First-principles data

GGA-PBEsol run on ZnNi2Y (Pmma, orthorhombic), Ni-site Pd (Pd_{Ni}) (11-fold site), 25% Pd substitution finished: density of states within about 0.4 eV of the Fermi energy = 0.690 states/eV per atom
HSE run on Ga2In3Mg4 (C2/m, monoclinic), neutral In-on-Mg antisite (In_{Mg}) (next to 1 Ga, 7 In and 4 Mg), periodic cell with 36 atoms finished: density of states within about 0.4 eV of the Fermi energy = 0.332 states/eV per atom
r²SCAN run on GaFe14Mn (Cmmm, orthorhombic), neutral Fe vacancy (V_{Fe}) (site 3 of 6), periodic cell with 32 atoms finished: density of states within about 0.4 eV of the Fermi energy = 0.731 states/eV per atom, spin polarization P close to the Fermi level = -56.67 %, total spin magnetic moment of the cell = 77.89 μ_B, largest atomic spin magnetic moment = 3.495 μ_B
GFN1-xTB (tight binding) run on ordered Sn0.1Si0.4Ge0.5 (R3m, rhombohedral) finished: density of states within about 0.4 eV of the Fermi energy = 0.088 states/eV per atom
GGA-PBEsol run on SnInZr2 (P4/mmm, tetragonal), In-site Pb (Pb_{In}), 1 out of 8 finished: density of states within about 0.4 eV of the Fermi energy = 0.559 states/eV per atom
TASK run on Al8WHf3 (R3m, rhombohedral) finished: density of states within about 0.4 eV of the Fermi energy = 0.418 states/eV per atom
GGA-PBEsol run on inverse spinel NiFe2O4 (Imma), neutral Fe-on-Ni antisite, 28-atom cell (remark: doubtful) finished: density of states within about 0.4 eV of the Fermi energy = 0.614 states/eV per atom, spin polarization P close to the Fermi level = -87.94 %, total spin magnetic moment of the cell = 18 μ_B, largest atomic spin magnetic moment = 3.223 μ_B
r²SCAN run on Cu2Ca2Sr (P4/mbm, tetragonal), Sr-site La (La_{Sr}), 1 out of 6 finished: density of states within about 0.4 eV of the Fermi energy = 0.684 states/eV per atom
HSE run on Al7Ag2La2Sr (C2/m, monoclinic), neutral H at an interstitial site (H_{i}), periodic cell with 36 atoms finished: density of states within about 0.4 eV of the Fermi energy = 0.342 states/eV per atom
HSE run on InPd2Th2 (P4/mbm, tetragonal) finished: density of states within about 0.4 eV of the Fermi energy = 0.569 states/eV per atom
HSE run on GaAl3N2Sb2 (Cmm2), Se substituting for Sb, 1 in 8 finished: density of states within about 0.4 eV of the Fermi energy = 0.154 states/eV per atom
r²SCAN+rVV10 run on SnLa2CaN (P2/m, monoclinic), Sn-site Mn (Mn_{Sn}), 1 out of 6 finished: density of states within about 0.4 eV of the Fermi energy = 0.431 states/eV per atom, spin polarization P close to the Fermi level = -15.03 %, total spin magnetic moment of the cell = 3.927 μ_B, largest atomic spin magnetic moment = 4.832 μ_B
HSE run on ZrWCoSi2 (I-4m2), neutral Si-on-W antisite, 25-atom cell finished: density of states within about 0.4 eV of the Fermi energy = 0.344 states/eV per atom, spin polarization P close to the Fermi level = -7.90 %, total spin magnetic moment of the cell = 11.06 μ_B, largest atomic spin magnetic moment = 2.260 μ_B
r²SCAN run on Pd2PtZr (P4/mmm, tetragonal) (remark: doubtful: the average over energy may be far from the value at the Fermi level itself, and can even change the other way) finished: density of states within about 0.4 eV of the Fermi energy = 0.458 states/eV per atom
HSE run on PtIr3Zr2Si4 (C222, orthorhombic), Zr-site Ti (Ti_{Zr}), 1 out of 6 finished: density of states within about 0.4 eV of the Fermi energy = 0.279 states/eV per atom
HSE run on RhCoMg2Si (Pmc21, orthorhombic) finished: density of states within about 0.4 eV of the Fermi energy = 0.326 states/eV per atom